First-principles data

Q: What does r2SCAN give for Si self-diffusion along the Σ19 (331)[1-10] symmetric tilt grain boundary in diamond-cubic Si (charge 0) (remark: not checked against measurements; not relaxed in its magnetic state)?
A: The Em of the Si vacancy along [1-10] is 1.17 eV and the Em of the Si vacancy along [11-6] is 1.65 eV.

Q: What does HSE06 give for an added W atom (bonded to 4 O at 1.74 to 1.82 Å; 1.4 Å into the amorphous InGaZnO4 from the interface) at W on Ga's site with added F (charge +2; at the interface) in a stack of non-crystalline Al2O3 layer over a non-crystalline InGaZnO4 underlayer (remark: one small model of the interface; includes a wider rearrangement of the stack; atoms move off their sites)?
A: The IAO atomic charge of tungsten in the electronic ground state is 1.99 e.